Within HSE06, Zr2Ga (P63/mmc) is found to have a calculated band gap of 0.00 eV. As measured, Zr2Ga (C16, I4/mcm) has a band gap of 0 eV (a metal, no gap).
Within HSE12s, Ti3Ru (No. 63) is found to have a density of states within about 0.2 eV of the Fermi level of 0.715 states/eV per atom.
Within HISS, a (11-20)-oriented surface of Rb4KH5 (No. 166) (4.1 Å slab) (remark: doubtful: it includes the strain energy of another functional's geometry) is found to have a surface energy of 0.24 J/m2.
Within WC, the (100) surface of CsAgCl2 (P4/nmm) (12.4 Å film) is found to have an ionization potential of 5.22 eV.
Within PBEsol, ZrSc2Ir6Co3 (No. 12) is found to have a magnetic moment of 0.12 μB/atom.
Within HSE06, Au substituting for Rh in NbRhSi (Pnma) (1 in 8) (remark: doubtful: it includes the strain energy of another functional's geometry) is found to have a substitution energy of 2.20 eV.
Within PBEsol, a (010)-oriented surface of PrRuSi2 (No. 11) (4.1 Å slab) is found to have a mean distance to the nearest neighbour of 2.495 Å, a distance between the film's outermost nuclei of 2.803 Å and a shortest distance between two atoms of 2.264 Å.
A neutral Ge interstitial in Ca2Pt3AlGe4 (P-4m2) (30-atom cell) was studied in HSE06, where its density of states within about 0.4 eV of the Fermi level equals 0.299 states/eV per atom.
Within HSE06, a (100)-oriented surface of MgCdZn2O4 (No. 119) (4.4 Å slab) is found to have a calculated band gap of 2.08 eV.
Within vdW-DF-cx, Hf4Zr2FeAs2 (No. 38) is found to have a volume of 18.5 Å³/atom.
Within HSE06, a neutral Mo antisite on the Co site (site 2 of 2) in MoCo6Al (No. 187) (24-atom simulation cell, with respect to the elemental phases) (remark: doubtful: it includes the strain energy of another functional's geometry) is found to have a formation energy of 0.88 eV.
Within WC, Ni6In2N (No. 225) is found to have a density of states within about 0.4 eV of the Fermi level of 0.631 states/eV per atom.
Mg4Pd5Cu (No. 123) was studied in MACE-MPA-0 (machine-learned potential), where its lowest optical phonon at the zone centre (negative if imaginary) equals 56.43 cm⁻¹.
Within HSE06, Sr6Al3GaAs8 (No. 1) is found to have a volume of 27.0 Å³/atom.
A neutral F vacancy in CsNaPbF6 (P312) (27-atom cell, from the pure elements) was studied in r2SCAN+rVV10, where its formation energy equals 3.44 eV.
6H-Ba4Ta2O9 (No. 176) was studied in MS0 (remark: doubtful: it includes the strain energy of another functional's geometry), where its formation energy equals -3.16 eV/atom.